DFT results

[r²SCAN+rVV10] scheelite-type ScVO4 [I41/a], Pd-for-vanadium substitution, 1 out of 4: cell spin magnetic moment = 1 μ_B, highest spin magnetic moment among all atomic sites = 0.285 μ_B
[r²SCAN+D3(BJ)] Hf4S5Se3 [P3m1], neutral Se vacancy (site 1 of 3), 36-atom cell (remark: doubtful: the moment doesn't fit the electron count, so bands are partly filled on this k-mesh): cell spin magnetic moment = 1.865 μ_B, highest spin magnetic moment among all atomic sites = 0.269 μ_B
[DFT-r2SCAN] TiVO3 [R-3], Zr-for-Ti substitution, 1 out of 8: cell spin magnetic moment = 0.000 μ_B, highest spin magnetic moment among all atomic sites = 2.031 μ_B
[DFT (LDA)] scheelite-type HfGeO4, As-for-Ge substitution, doped with 25% arsenic: cell spin magnetic moment = 1 μ_B, highest spin magnetic moment among all atomic sites = 0.285 μ_B